First-principles data

According to HISS, V_As close to the interface of Al$_2$O$_3$ and As-terminated In$_{0.5}$Ga$_{0.5}$As(001) (3.8 Å into the In0.5Ga0.5As from interface 1, the upper As-terminated (001) face of In0.5Ga0.5As against Al2O3, at a site bonded to 2 Ga + 2 In) (remark: one site in one model; a metastable level in HSE06; includes a wider rearrangement of the stack; the same calculation in HSE06 missed its lab check) has a thermodynamic charge-state transition energy (+1/0) from the valence band top of In$_{0.5}$Ga$_{0.5}$As of 0.80 eV. According to TASK, the P vacancy-F complex in the near-interface region of coherent In$_{0.5}$Ga$_{0.5}$As on (001) InP (2.3 Å into the InP from interface 1) (remark: one site in one model; a metastable level in HSE06; the same calculation in HSE06 missed its lab check) has a thermodynamic charge-state transition energy (+2/+1) from the valence band top of In$_{0.5}$Ga$_{0.5}$As of 0.48 eV.